Computed values

Within HISS + one-dimensional multiphonon theory with HSE06 coupling, a nearest-neighbor Ge_Si–S_C pair in 4H-SiC [#186] (on the hexagonal site of C and the hexagonal site of Si, net spin 0 μB at charge +2 and 1 μB at charge +1) (remark: the pair isn't bound at some charges; from an extrapolated curve; near or past the s-wave limit, so it only shows fast capture; such values missed their lab check badly, and real capture can be far faster) is found to have a direct non-radiative multiphonon capture cross-section for electrons at 300 K, defect initially in charge state +2 of 6.5e-13 cm².